At the MP2 (PySCF) level, the insertion of Al(SH) into the H3Si–SiH3 bond shows an E(products) − E(reactants) of -95.00 kJ/mol and a S–T gap of the attacking species of 214.77 kJ/mol.
At the OrbMol (a learned potential, on PBE0 structures) level, the insertion of AlH into the H3Si–SiH3 bond shows an E(products) − E(reactants) of -96.65 kJ/mol.
At the OrbMol (a learned potential, on PBE0 structures) level, the insertion of BCl into the H3Si–SiH2OH bond shows an E(products) − E(reactants) of -222.19 kJ/mol and a S–T gap of the attacking species of 203.64 kJ/mol.
According to MP2 (PySCF), the insertion of Al(NH2) into the H3Si–SiH3 bond has an E(products) − E(reactants) of -98.03 kJ/mol and a S–T gap of the attacking species of 227.74 kJ/mol.